| Compound | Space group | System | Theory | Maximum PM-phase persistent d-shell moment [μ_B] | Largest instantaneous d-shell magnetic moment [μ_B] | Quasiparticle mass enhancement |
|---|---|---|---|---|---|---|
| InMn₂Ti | P4/mmm | on the lattice of TiMn2Al | PBEsol+DMFT | 1.267 | 2.256 | 2.686 |